Computed values

* Fe7Ga (space group I4/mmm), (112) surface: r²SCAN surface energy 2.32 J m⁻²
* Mg13Hg4Al12 (space group I-43m), (411) surface: r²SCAN surface energy 0.70 J m⁻²
* B₂Nb₄SiW (001) surface (space group I4/mcm, #140): r²SCAN surface energy 2.76 J m⁻²
* AcSi3 (space group R-3m), (10-14) surface: r²SCAN surface energy 0.53 J m⁻²
* InMgS₄Y (211) surface (space group P4₁22, #91): r²SCAN+rVV10 surface energy 0.79 J m⁻²
* AlRu₆Si₂Ti₃ (010) surface (space group Immm, #71): r²SCAN surface energy 2.57 J m⁻²
* B₂CrO₆ (301) surface (space group I-42m, #121), NM calculation: r²SCAN+rVV10 surface energy 0.15 J m⁻²
* Ca2LaMoO5N (space group Cmc21), (221) surface: r²SCAN surface energy 0.79 J m⁻²
* CuPd(HCO₃)(NO₃)₃ (111) surface (space group P2₁, #4): r²SCAN+U+rVV10 (remark: perhaps lowered by a distortion) surface energy 0.32 J m⁻²
* Al₂Ir₃Li₂Os₃Sn₃Ta₅ (31-2) surface (space group C2, #5): r²SCAN (remark: may be polar) surface energy 2.17 J m⁻²
* InMg₄O₄₈P₁₆V₃ (100) surface (space group P-1, #2): r²SCAN+U (remark: may be polar) surface energy 0.70 J m⁻²
* Be₂ErRh₃ (112) surface (space group Imma, #74): GGA-PBEsol surface energy 2.17 J m⁻²
* AlGaRe₂Si₂ (010) surface (space group Pmma, #51): r²SCAN (remark: may be polar) surface energy 2.28 J m⁻²
* AgCu₄La (100) surface (space group F-43m, #216): r²SCAN surface energy 1.27 J m⁻²
* CuCrO4 (space group P-1), (111) surface: r²SCAN+U+rVV10 surface energy 0.45 J m⁻²
* Cu₂Hf₃Ir₃Sb₃Sc₂Sn₂ (0001) surface (space group R3m, #160): r²SCAN (remark: may be polar) surface energy 1.59 J m⁻²
* Mg2SnSiP4 (space group I-4), (211) surface: r²SCAN+rVV10 surface energy 1.07 J m⁻²
* BeN₂W (01-15) surface (space group R3m, #160): r²SCAN (remark: may be polar) surface energy 2.92 J m⁻²
* Ni₄O₆Ti (010) surface (space group Fddd, #70): r²SCAN+U surface energy 1.11 J m⁻²
* Pb8Ti15MoO40 (space group Cm), (100) surface: r²SCAN (remark: may be polar) surface energy 0.48 J m⁻²
* Ge₂S₈Sc₈Th (10-1) surface (space group P2/m, #10): r²SCAN surface energy 0.83 J m⁻²
* Ga₄LaZn₂ (111) surface (space group P-4m2, #115): GGA-PBEsol surface energy 0.82 J m⁻²
* ScSe2 (space group P-3m1), (0001) surface: r²SCAN+D4 surface energy 0.19 J m⁻²
* CaMg₂Pt (111) surface (space group Pnma, #62): r²SCAN surface energy 0.88 J m⁻²